(2×1)-reconstructed Si(100) surface with one H per dimer atom, to which 2.5 HF per nm² are then added, recoil ejection of SiF3 from the surface, outward momentum normal to the surface imparted to the entire SiF<sub>3</sub> moiety, attached via 1 Si–Si bond with its Si lying 0.93 Å beneath the topmost atom, 1.18 nm² simulation cell, 0 K | r²SCAN+rVV10 on r²SCAN geometries (remark: the same calculation in r2SCAN missed its lab check on differences between elements' cohesive energies) | unrelaxed binding energy of SiF<sub>3</sub> (cost of removal as a neutral unit, all atoms fixed): 3.12 eV